First-principles data

Ta3Pt4 (space group I4/mmm, no. 139)
functional: DFT-r2SCAN
total magnetic moment per atom: 0.00 Bohr magnetons per atom

Sr2Rh12Sn7 (space group P-6)
functional: DFT-r2SCAN
total magnetic moment per atom: 0.00 Bohr magnetons per atom

delafossite CuTaN2
functional: DFT-r2SCAN
total magnetic moment per atom: 0.00 Bohr magnetons per atom

Cu3(SeO3)2F2 (space group C2/m, no. 12)
functional: r2SCAN+U+rVV10
total magnetic moment per atom: 0.00 Bohr magnetons per atom

Sm2InTe (space group P4/mmm, no. 123)
functional: DFT-r2SCAN
remark: 4f moments left out
total magnetic moment per atom: 0.00 Bohr magnetons per atom

TaNb4Ge3 (space group I4/mcm, no. 140)
functional: DFT-r2SCAN
total magnetic moment per atom: 0.00 Bohr magnetons per atom

HfVO4 (space group P2/c, no. 13)
functional: r2SCAN+U
total magnetic moment per atom: 0.00 Bohr magnetons per atom

Nb3Ir (space group Pm-3n)
functional: DFT-r2SCAN
total magnetic moment per atom: 0.00 Bohr magnetons per atom

Sc3GaO (space group Pm-3m, no. 221)
functional: r2SCAN+rVV10
total magnetic moment per atom: 0.00 Bohr magnetons per atom

WGe2 (space group I4/mmm, no. 139)
functional: DFT-r2SCAN
total magnetic moment per atom: 0.00 Bohr magnetons per atom

Cu2Al2TeSe3 (space group C2, no. 5)
functional: r2SCAN+rVV10
total magnetic moment per atom: 0.00 Bohr magnetons per atom

KTiPSe5 (space group C2/m, no. 12)
functional: r2SCAN+rVV10
total magnetic moment per atom: 0.00 Bohr magnetons per atom

LaHg2Bi (space group P4/mmm, no. 123)
functional: DFT-PBEsol
total magnetic moment per atom: 0.00 Bohr magnetons per atom

Ga6SnTe10 (space group C2, no. 5)
functional: r2SCAN+rVV10
total magnetic moment per atom: 0.00 Bohr magnetons per atom

Ti3NbAl2 (space group P-3m1, no. 164)
functional: DFT-r2SCAN
remark: the magnetic order is undecided
total magnetic moment per atom: 0.02 Bohr magnetons per atom

Li4Ni3Ti3O7(TeO6)(TeO3) (space group Cm, no. 8)
functional: DFT-r2SCAN
total magnetic moment per atom: 0.00 Bohr magnetons per atom

YTi2O5 (space group Pmn21, no. 31)
functional: r2SCAN+U
total magnetic moment per atom: 0.00 Bohr magnetons per atom

Mn14FeGa (space group Cmmm, no. 65)
functional: DFT-r2SCAN
total magnetic moment per atom: 0.49 Bohr magnetons per atom

LiGdSb2 (space group P4/nmm, no. 129)
functional: DFT-r2SCAN
total magnetic moment per atom: 0.00 Bohr magnetons per atom

OsAs4 (space group C2221, no. 20)
functional: DFT-r2SCAN
total magnetic moment per atom: 0.00 Bohr magnetons per atom

AcIr3Ga2 (space group P6/mmm, no. 191)
functional: DFT-r2SCAN
total magnetic moment per atom: 0.00 Bohr magnetons per atom

ordered ZrIn0.8Al0.2 (space group P4/mmm, no. 123)
functional: DFT-r2SCAN
total magnetic moment per atom: 0.00 Bohr magnetons per atom

Sc2Ni2Tl (space group P4/mbm)
functional: DFT-r2SCAN
total magnetic moment per atom: 0.00 Bohr magnetons per atom

ε-TiO
functional: DFT-r2SCAN
total magnetic moment per atom: 0.00 Bohr magnetons per atom